[r2SCAN meta-GGA] Zr3Si in I-4, tetragonal, spin-restricted: ΔE_f = -0.6 eV atom⁻¹ [experiment: Zr3Si (P42/n): formation enthalpy = -52 kcal/mol (single crystal, 298.15 K)]
[r2SCAN meta-GGA] MgTa2Mn in P4/nmm, tetragonal: ΔE_f = 0.0 eV atom⁻¹